Computed values

| formula | space group | case | method | remark | highest zone-center phonon frequency [cm⁻¹] |
|---|---|---|---|---|---|
| Li2Ba7Sn2P12O40 | P-1 | - | MACE-MPA-0 (machine-learned potential) | without LO-TO splitting | 1169 |
| HfTa | Pm-3m | under biaxial strain of -1.5% in the (001) plane | LDA | without LO-TO splitting | 151 |
| Br8C10N2 | P21/c | pressurized to 3 GPa | MACE-MPA-0+D3(BJ) (machine-learned potential) | without LO-TO splitting | 2042 |
| RhSiTa4 | I422 | - | HSE06 | without LO-TO splitting | 401 |
| HfNb2P | Cmcm | - | MACE-MPA-0 (machine-learned potential) | without LO-TO splitting | 314 |
| AuH | P63mc | - | optB88-vdW | without LO-TO splitting | 921 |
| AlAsGaP | Pmm2 | under biaxial strain of +2.25% in the (100) plane | LDA | without LO-TO splitting | 400 |
| Mg2Pd | Fm-3m | - | CHGNet 0.3.0 (machine-learned potential) | without LO-TO splitting | 197 |
| CdZn3O4 | P-4m2 | - | PBEsol | without LO-TO splitting | 523 |
| Ge3Hf2Nb2 | R-3m | - | MACE-MPA-0 (machine-learned potential) | without LO-TO splitting | 237 |
| Be5Cd3Se4Te4 | R3m | - | PET-OMat-S (machine-learned potential) | without LO-TO splitting | 534 |
| PdTe | Fm-3m | +1.5% biaxial strain in the (001) plane | optB88-vdW | without LO-TO splitting | 142 |
| RhSn2 | Fm-3m | - | vdW-DF3-opt2 | without LO-TO splitting | 157 |
| Bi4SnTe4 | C2/m | - | PET-OMAD-S (machine-learned potential) | without LO-TO splitting | 121 |
| Al2InRu12 | I4/m | - | PET-OMat-S (machine-learned potential) | without LO-TO splitting | 294 |
| La6LuSe8 | Fm-3m | - | r2SCAN | without LO-TO splitting | 184 |
| AgPt2CoAl4 | Cmmm | - | PBEsol | without LO-TO splitting | 333 |
| mercuric bromide | Cmc21 | - | r²SCAN+D3(BJ) | without LO-TO splitting | 235 |
| HfTi3Bi2P2 | P3m1 | - | PET-MAD-S 1.6 (machine-learned potential) | without LO-TO splitting | 400 |
| AlAuSc2 | P4/mmm | - | HSE06 | without LO-TO splitting | 271 |
| NaScW2O8 | P-3m1 | - | PET-OMAD-S (machine-learned potential) | without LO-TO splitting | 989 |
| YCuC | P42/mmc | - | PET-OMat-S (machine-learned potential) | without LO-TO splitting | 725 |
| HfO2Se2Zr | Pmm2 | - | MACE-MPA-0 (machine-learned potential) | without LO-TO splitting | 404 |
| LaNiRuSn2 | P4/nmm | - | PET-OMat-S (machine-learned potential) | without LO-TO splitting | 222 |
| AlGeW | I4mm | - | PET-OMat-S (machine-learned potential) | without LO-TO splitting | 324 |
| Ti4PbSb | P-6m2 | - | SevenNet-l3i5 (machine-learned potential) | without LO-TO splitting | 249 |
| C10H10Cl4N2Pt | C2/m | pressurized to 1 GPa | rVV10 | without LO-TO splitting | 3160 |
| CoKSe2 | C2/c | - | PET-OMat-S (machine-learned potential) | not the ground state; without LO-TO splitting | 298 |
| BaLi4Sr2 | Immm | - | PET-OMat-S (machine-learned potential) | without LO-TO splitting | 270 |
| MnMoP2 | P63/mmc | - | PBEsol | without LO-TO splitting | 417 |
| HgMg2Se4Sn | C2/m | - | PET-OMat-S+D3(BJ) (machine-learned potential) | without LO-TO splitting | 237 |
| AuPt2CoGe2 | P-6m2 | - | MACE-MPA-0 (machine-learned potential) | without LO-TO splitting | 211 |